silicon carbodiimide nitride in Aea2, #41, Rh(C) defect | DFT-r2SCAN | r_min(Rh–C), charge state q = -4: 1.96 Å | displacement of Rh from the lattice site in charge state -4: 1.80 Å